## Al(CH$_3$)$_2$I adsorbed on the (110) facet of Al$_3$Ta with Al as the terminating layer
RPBE//rev-vdW-DF2 results
remark: the same calculation in rev-vdW-DF2 missed its lab check; some starts fell apart, so it may be short-lived
adsorption energy (negative if bound): -0.67 eV
formation energy (against Al(s), CH4(g), HI(g) and H2(g)): -0.32 eV